La2Ni3AgSn4 in P-4m2; DFT-r2SCAN; colour CIELAB (L*) 74; colour CIELAB (a*) -1; colour CIELAB (b*) 7; colour CIELAB (C*) 7
Y4RuPd2 in R-3m; DFT-r2SCAN; colour CIELAB (L*) 73; colour CIELAB (a*) 2; colour CIELAB (b*) -1; colour CIELAB (C*) 2
HgSTl2 in R3m, no. 160; r2SCAN+rVV10; colour CIELAB (L*) 73; colour CIELAB (a*) -2; colour CIELAB (b*) -2; colour CIELAB (C*) 3
Ag2PdSr4 in C2/m, no. 12; DFT-r2SCAN; colour CIELAB (L*) 81; colour CIELAB (a*) 0.00; colour CIELAB (b*) 6; colour CIELAB (C*) 6